DFT results

compound & space group & system & theory & remark & result \\
\hline
Ag5Sn & R32 & +1.2% biaxial strain in the (10-10) plane & HSE12s & - & total energy per atom referenced to zero strain 0.183 meV per atom; direction-averaged in-plane stress σ$_{ip}$ (positive for tension) 0.566 GPa \\
CdHg$_{5}$S$_{4}$Te$_{2}$ & #156 & +2% uniaxial strain along [11-20] & PBEsol & - & total energy per atom referenced to zero strain 1.464 meV per atom; uniaxial tensile stress (negative in compression) 0.821 GPa \\
quartz-type germanium dioxide & - & -0.8% uniaxial strain along [1-100] & r²SCAN & - & total energy per atom referenced to zero strain 0.140 meV per atom; uniaxial tensile stress (negative in compression) -0.409 GPa \\
HgMgSe$_{3}$Zn & #156 & -3% biaxial strain in the (11-20) plane, other dimensions held & r²SCAN & - & total energy per atom referenced to zero strain 18.86 meV per atom; direction-averaged in-plane stress σ$_{ip}$ (positive for tension) -4.058 GPa \\
Br$_{6}$PRb & #12 & +1.5% biaxial strain in the (001) plane & LDA & - & total energy per atom referenced to zero strain 0.854 meV per atom; direction-averaged in-plane stress σ$_{ip}$ (positive for tension) 0.295 GPa \\
hafnium trisulfide & #11 & +5.4% shear strain between [100] and [010] & rVV10 & - & total energy per atom referenced to zero strain 6.430 meV per atom; shearing stress (τ) 1.825 GPa \\
KLuO2 & P63/mmc & +6.75% shear strain between [1-100] and [11-20] & MACE-MPA-0 (machine-learned potential) & - & total energy per atom referenced to zero strain 15.20 meV per atom; shearing stress (τ) 4.693 GPa \\
BeHgS$_{2}$ & #8 & +1.5% biaxial strain in the (001) plane & PBEsol & - & total energy per atom referenced to zero strain 2.750 meV per atom; direction-averaged in-plane stress σ$_{ip}$ (positive for tension) 1.535 GPa \\
silver aluminate & #194 & +1.12% shear strain between [11-20] and [0001] & OFR2 & - & total energy per atom referenced to zero strain 0.097 meV per atom; shearing stress (τ) 0.194 GPa \\
Mg$_{2}$O$_{3}$Zn & #139 & +1.2% uniaxial strain along [110] & PBEsol & - & total energy per atom referenced to zero strain 0.811 meV per atom; uniaxial tensile stress (negative in compression) 2.422 GPa \\
gamma-indium monoselenide & - & +3% uniaxial strain along [1-100] & PET-OMAD-S+D3(BJ) (machine-learned potential) & - & total energy per atom referenced to zero strain 3.860 meV per atom; uniaxial tensile stress (negative in compression) 1.520 GPa \\
AlIn$_{4}$P$_{4}$Sb & #44 & +1.5% uniaxial strain along [010] & r²SCAN & - & total energy per atom referenced to zero strain 1.642 meV per atom; uniaxial tensile stress (negative in compression) 1.330 GPa \\
strontium carbonate & #160 & -1% uniaxial strain along [1-100] & PBEsol+D3(BJ) & - & total energy per atom referenced to zero strain 0.517 meV per atom; uniaxial tensile stress (negative in compression) -1.383 GPa \\
Se$_{2}$Te & #5 & -3% uniaxial strain along [010] & optB88-vdW & doubtful: it relaxed to a cell whose proportions differ from the given one's by over 8% & total energy per atom referenced to zero strain 2.506 meV per atom; uniaxial tensile stress (negative in compression) -0.963 GPa \\
h-boron nitride & - & -0.75% uniaxial strain along [1-100] & rVV10 & - & total energy per atom referenced to zero strain 1.327 meV per atom; uniaxial tensile stress (negative in compression) -6.247 GPa \\
Fe2GaV & Fm-3m & -2.25% biaxial strain in the (001) plane & PET-MAD-S 1.6 (machine-learned potential) & - & total energy per atom referenced to zero strain 17.89 meV per atom; direction-averaged in-plane stress σ$_{ip}$ (positive for tension) -11.56 GPa \\
CdF$_{6}$Tl$_{2}$Zn & #123 & +1.2% biaxial strain in the (001) plane & optB88-vdW & - & total energy per atom referenced to zero strain 2.132 meV per atom; direction-averaged in-plane stress σ$_{ip}$ (positive for tension) 1.734 GPa \\
half-Heusler AsCoZr & - & +2.4% biaxial strain in the (001) plane & PBEsol & - & total energy per atom referenced to zero strain 17.83 meV per atom; direction-averaged in-plane stress σ$_{ip}$ (positive for tension) 7.239 GPa \\
Al$_{2}$InP$_{2}$Sb & #8 & -1.2% uniaxial strain along [100] & r²SCAN & - & total energy per atom referenced to zero strain 1.369 meV per atom; uniaxial tensile stress (negative in compression) -1.471 GPa \\
Ba$_{3}$O$_{4}$Pt & #139 & -0.5% biaxial strain in the (001) plane & r²SCAN & - & total energy per atom referenced to zero strain 0.913 meV per atom; direction-averaged in-plane stress σ$_{ip}$ (positive for tension) -1.608 GPa \\
O3-type sodium cobalt oxide & - & +2% biaxial strain in the (0001) plane, other dimensions held & PET-MAD-S 1.6+D3(BJ) (machine-learned potential) & - & total energy per atom referenced to zero strain 9.434 meV per atom; direction-averaged in-plane stress σ$_{ip}$ (positive for tension) 7.936 GPa \\
SnSiGe2 & Fmm2 & +3% biaxial strain in the (010) plane & GFN1-xTB (tight binding) & - & total energy per atom referenced to zero strain 11.22 meV per atom; direction-averaged in-plane stress σ$_{ip}$ (positive for tension) 2.227 GPa \\
CaPdF6 & Fm-3m & +2% biaxial strain in the (111) plane & PBEsol & - & total energy per atom referenced to zero strain 1.812 meV per atom; direction-averaged in-plane stress σ$_{ip}$ (positive for tension) 0.841 GPa \\
beta-gallium oxide & - & -1.5% biaxial strain in the (010) plane & PET-OMAD-S (machine-learned potential) & - & total energy per atom referenced to zero strain 5.156 meV per atom; direction-averaged in-plane stress σ$_{ip}$ (positive for tension) -5.289 GPa \\
bismuth oxyselenide & #139 & -1% uniaxial strain along [100] & GAM & - & total energy per atom referenced to zero strain 0.736 meV per atom; uniaxial tensile stress (negative in compression) -1.072 GPa \\
zincblende magnesium selenide & - & +2.25% biaxial strain in the (111) plane, other dimensions held & PBEsol+D3(BJ) & - & total energy per atom referenced to zero strain 8.478 meV per atom; direction-averaged in-plane stress σ$_{ip}$ (positive for tension) 2.434 GPa \\
LiC2HO2 & P-1 & -1.5% uniaxial strain along [100] & r²SCAN & - & total energy per atom referenced to zero strain 0.411 meV per atom; uniaxial tensile stress (negative in compression) -0.809 GPa \\
ScO2 & C2/m & +3% uniaxial strain along [100] & r²SCAN & - & total energy per atom referenced to zero strain 7.306 meV per atom; uniaxial tensile stress (negative in compression) 7.504 GPa \\
SnSi2 & I-4m2 & +2% biaxial strain in the (001) plane, other dimensions held & r²SCAN & - & total energy per atom referenced to zero strain 9.931 meV per atom; direction-averaged in-plane stress σ$_{ip}$ (positive for tension) 3.098 GPa \\
mercury telluride & #136 & +1.5% biaxial strain in the (001) plane & PBEsol+D3(BJ) & - & total energy per atom referenced to zero strain 2.423 meV per atom; direction-averaged in-plane stress σ$_{ip}$ (positive for tension) 0.754 GPa \\
Bi$_{2}$In$_{4}$PSb & #82 & +3% biaxial strain in the (001) plane & BLYP & - & total energy per atom referenced to zero strain 9.217 meV per atom; direction-averaged in-plane stress σ$_{ip}$ (positive for tension) 1.223 GPa \\
AlGaNP & #156 & -2.25% uniaxial strain along [11-20] & SevenNet-l3i5 (machine-learned potential) & - & total energy per atom referenced to zero strain 2.395 meV per atom; uniaxial tensile stress (negative in compression) -2.173 GPa \\